Computed values

ordered AlAs0.6Sb0.4 (space group R3m, No. 160)
functional: r2SCAN meta-GGA
orientationally averaged effective hole mass (harmonic average): 0.250 m0

Al2 As1 Ga1 In2 P4 (space group Imm2, No. 44)
functional: LMBJ
orientationally averaged effective hole mass (harmonic average): 0.393 m0

Ag1 Al4 In1 Se8 (space group P-42m, No. 111)
functional: AK13
orientationally averaged effective hole mass (harmonic average): 1.154 m0

LuScCF2 (space group C2/m)
functional: DFT (PBEsol)
remark: doubtful
orientationally averaged effective hole mass (harmonic average): 1.172 m0

Ag1 B1 S2 (space group C2/c, No. 15)
functional: r2SCAN meta-GGA
orientationally averaged effective hole mass (harmonic average): 0.765 m0

Cu2 Hf1 S3 (space group C2/m, No. 12)
functional: DFT-LDA
remark: doubtful
orientationally averaged effective hole mass (harmonic average): 1.033 m0

Fr2 Hg1 Li2 Se4 Zn1 (space group C222, No. 21)
functional: r2SCAN meta-GGA
orientationally averaged effective hole mass (harmonic average): 0.510 m0
E_mix (ref. FrLiHgSe2 and FrLiZnSe2, both I-4m2): -6.684 meV atom⁻¹

Cl1 Sb1 Se1 (space group R-3m, No. 166), free-standing 2D crystal, 3 layers
functional: TASK
orientationally averaged effective hole mass (harmonic average): 3.043 m0

Cd4 Mg1 S6 Zn1 (space group P1, No. 1)
functional: r2SCAN meta-GGA
orientationally averaged effective hole mass (harmonic average): 0.426 m0
E_mix (ref. Cd2MgS3 and Cd2ZnS3, both Cc): 1.698 meV atom⁻¹

S2 Sb6 Se4 Te3 (space group P-1, No. 2)
functional: r2SCAN+D3(BJ)
remark: doubtful
orientationally averaged effective hole mass (harmonic average): 0.321 m0

Bi1 S2 Sb5 Se4 Te3 (space group P1, No. 1)
functional: r2SCAN+D3(BJ)
orientationally averaged effective hole mass (harmonic average): 0.465 m0
E_mix (ref. Bi6Se4S2Te3 and Sb6Se4S2Te3, both P-1): -0.497 meV atom⁻¹

S6 Sn2 Zr1 (space group P-31m, No. 162), free-standing 2D crystal, 1 layer
functional: DFT-LDA
orientationally averaged effective hole mass (harmonic average): 0.347 m0

Br1 I1 O2 Y2 (space group P4mm, No. 99), free-standing 2D crystal, 1 layer
functional: rVV10
orientationally averaged effective hole mass (harmonic average): 0.502 m0

tin disulfide (SnS2) (space group R-3m, No. 166), free-standing 2D crystal, 1 layer
functional: rVV10
orientationally averaged effective hole mass (harmonic average): 0.486 m0

Cs1 F3 In1 (space group R-3, No. 148)
functional: N12
orientationally averaged effective hole mass (harmonic average): 1.561 m0

Cd2 Mg1 S3 Te1 Zn1 (space group Cm, No. 8)
functional: DFT (PBEsol)
orientationally averaged effective hole mass (harmonic average): 0.313 m0
E_mix (ref. MgCd2ZnTe4 and MgCd2ZnS4, both P-42m): 36.26 meV atom⁻¹